DFT results

* beta-Si3N4 in P63/m, C on N's site next to C on Si's site, charge +1, on the N site with 3 Si at 1.73 Å, atom: C with 3 N at 1.50 to 1.55 Å and 1 C at 1.68 Å, part of the defect: r2SCAN ΔSCF (remark: such values missed their lab check) ΔEB(C 1s) relative to C_Si (q = 0) -0.20 eV, initial-state term of ΔEB(C 1s) (reference: C on the Si site, defect charge 0) -0.07 eV, core-hole screening contribution to the C 1s binding-energy shift with respect to substitutional C_Si with charge 0 -0.13 eV